First-principles data

DFT (r2SCAN) gives a carbon antisite on the silicon site next to a carbon antisite on the silicon site in zinc blende silicon carbide (in its lowest form at each charge) (remark: the pair may not be bound; not checked against measurements) a lowest eigenvalue of the elastic dipole tensor in charge state 0 (positive for lattice expansion) of -27.6 eV, an intermediate principal elastic dipole component, charge 0 (sign convention: positive = expansive) of -27.4 eV and a maximum eigenvalue of the elastic dipole tensor P_ij for q = 0 (positive = expansive) of -26.1 eV. RPBE//rev-vdW-DF2 gives the surface reaction (CH₃)₃CNH₂_ads → CH₃C(CH₂)(CH₃)NH₂_ads + H_ads on Rh(111) with 3.0 × 10¹⁴ cm⁻² of preadsorbed PF₃ (1.01 nm² cell) (remark: any barrier to entering the layer is left out) an E_a,app (from the gas-phase reactant) of 1.03 eV. HSE06 on r2SCAN geometries gives a Zn atom (bonded to 4 O; 3.76 Å from the defect) at an O vacancy (charge +2; the missing O was bonded to 1 Ga and 3 Zn; nearest metals Zn at 2.0 Å, Zn at 2.1 Å, Zn at 2.1 Å, Ga at 2.5 Å and Zn at 3.2 Å) in amorphous indium gallium zinc oxide with an atomic ratio of In:Ga:Zn = 1:3:6 (remark: such values missed their lab check; a learned potential made the glass) a C_Q(⁶⁷Zn) of -20.7 MHz. r2SCAN+rVV10//rev-vdW-DF2 gives the surface reaction Hf(CH₃)* + H* → Hf* + CH₄* at the Si-terminated HfSi(210) facet (axis convention b < c < a) (remark: the same calculation in rev-vdW-DF2 missed its lab check; the saddle is only one stage's, and another may be higher; a lower minimum lies just before the saddle; DFT didn't follow the whole path) an activation energy E_a (reference: reactants adsorbed separately) of 0.86 eV. RPBE//r2SCAN+rVV10 predicts that the removal of one surface atom as GeI4(g) on I adsorbed on clean Ge(100)-p(2×2) with tilted dimers, 6.3 atoms/nm² (1.28 nm² cell) (remark: not checked against measurements; an upper bound) has a minimum removal energy over the sites sampled, any ligands coming from the surface of 1.76 eV. LAK on r2SCAN geometries gives an O atom (bonded to 3 Ga; 3.33 Å from the defect) at interstitial H (charge +1; as a hydroxyl; nearest metals Ga at 2.4 Å, Ga at 2.7 Å, Ga at 3.1 Å, Ga at 3.3 Å and Ga at 3.3 Å) in amorphous Ga₂O₃ (a-Ga₂O₃) (remark: such values missed their lab check; a learned potential made the glass) a ¹⁷O C_Q of 4.55 MHz. hybrid DFT (HSE06) gives aluminum-site zirconium next to aluminum-site germanium in alpha-alumina (in its lowest form at each charge) (remark: the supercell may bias an open shell's anisotropy; not checked against measurements) a linear strain dependence of the formation energy under in-plane biaxial tension on (001), defect charge -1, Fermi level pinned at the valence band edge of -882 meV/% and a ∂E_form/∂ε for [100] uniaxial loading with free lateral relaxation, tensile strain positive, charge -1, Fermi energy at the VBM of -309 meV/%. r2SCAN on HSE06 geometries gives Sc on Hf's site in HfZrO4 (space group Pc) (polar orthorhombic phase, Hf and Zr in alternate (001) planes, charge +1, spin 1, about C1 symmetry) (remark: a lower, rearranged state exists) a N↑ − N↓ summed over all Hf atoms of -0.02 electrons, a N↑ − N↓ summed over all O atoms of 2.09 electrons, a N↑ − N↓ summed over all Sc atoms of -0.02 electrons and a N↑ − N↓ summed over all Zr atoms of -0.05 electrons. HSE06 + one-dimensional multiphonon theory gives oxygen-site nitrogen in rhombohedral lanthanum aluminate (space group R3̄c) (net spin 1 μB at charge +4 and 0 μB at charge +3) (remark: it has rearranged away from the named sites; the repulsion is overstated; such values missed their lab check badly, and real capture can be far faster) a direct MPE hole capture cross section at 300 K (initial charge +3) of 9.4e-22 cm², a direct MPE hole capture cross section at 150 K (initial charge +3) of 5.7e-24 cm², a direct MPE hole capture cross section at 450 K (initial charge +3) of 1.2e-20 cm², a hole trapping coefficient at 300 K via direct multiphonon emission, trap charge state +3 prior to capture of 6.7e-15 cm³/s and an apparent activation energy E_σ for hole capture at charge +3, from the cross-section near 300 K of 0.18 eV. DFT (r2SCAN) predicts that interstitial oxygen next to zirconium-site titanium in monoclinic zirconia (space group P2₁/c) (charge +1, C1 symmetry, atom: the defect's O, with 1 O and 3 Zr as neighbours) has an ω_E (stiffest axis, all other atoms clamped) of 699 cm^-1, a single-atom vibrational frequency along the axis of intermediate stiffness with all other atoms frozen of 481 cm^-1 and an Einstein wavenumber along the softest principal axis (all other atoms fixed) of 284 cm^-1. DFT (PBEsol) gives the band of the bend of OH bonded to Si (mixed with the antisymmetric Si-O stretch of OH bonded to Si; 6 modes per cell) at the reacting site before the step O-H* + HfCl4 → O-HfCl3* + HCl on α-quartz SiO2(0001) with 9.7 geminal silanols per nm² (1.4 nm² cell) (remark: not checked against measurements) a per-cell infrared absorption intensity for light polarized normal to the surface of 36 km/mol. ωB97M-V/SMD//B3LYP-D4 predicts that the aqueous cleavage of the Ge-N bond of GeF3-NH2 (a cluster model of the oxidised surface of a nitride of Ge) by H3PO4 (3 further explicit waters, etchant at 1 mol/L, associative path) (remark: this method missed its lab check) has an E_elec(PC) rel. to isolated reactants of -152.5 kJ mol⁻¹.